DFT results

Crystal & Space group & Method & Remark & Result & expt. \\
\hline
trigonal Lu$_3$Br$_8$ & P-3m1 & r²SCAN+rVV10 & - & formation energy from the elements -1.93 eV atom⁻¹ & - \\
orthorhombic PbBrCl (lead bromide chloride) & Pnma & DD-r²SCANH with spin-orbit coupling & - & lowest direct band-to-band transition energy minus band gap in DD-r2SCANH 0.17 eV & - \\
hexagonal CuSrGe & P-6m2 & DFT (r2SCAN) & - & crystallographic density D$_x$ 5.31 g cm⁻³; decomposition energy ΔE$_d$ (compound minus competing phases) 18 meV per atom; cohesive energy of the solid 3.65 eV atom⁻¹; density of states at the Fermi energy 0.58 per eV per atom & - \\
orthorhombic ZrCuNaS$_3$ & Cmcm & r²SCAN+rVV10 & without LO-TO splitting & ω$_{max}$(Γ) 335 cm^-1 & - \\
trigonal Hg$_3$SbF$_6$ & P-3m1 & r²SCAN+rVV10 & - & photon-energy span of the optically clear window above the lowest-lying plasmon mode 0.13 eV; hyperbolic bandwidth 1.07 eV; C* (CIE L*C*h) 9; CIE L* 68; a* (CIE 1976 L*a*b*) -7; b* (yellowness/blueness) -5 & - \\
Cs3In4Ga4Sn & I-4m2 & DFT (r2SCAN) & - & net magnetization 0.00 μB per atom & - \\
monoclinic gallium sesquiselenide & - & hybrid DFT (HSE06) & - & computed smallest direct gap 2.14 eV & band gap 1.98 eV (β, 300 K, electrical) \\
orthorhombic Pb$_2$InYb$_2$ & Cmmm & DFT-PBEsol & - & full-QHA α$_V$/3 at room temperature (PBEsol) 25.1 ×10⁻⁶ K⁻¹; degree of compensation of positive thermal expansion by NTE modes at room temperature, calculated with PBEsol 0.0 %; bulk modulus at 0 K times the square of the mean linear thermal expansion coefficient at room temperature (PBEsol) 21.5 J/(m³ K²) & - \\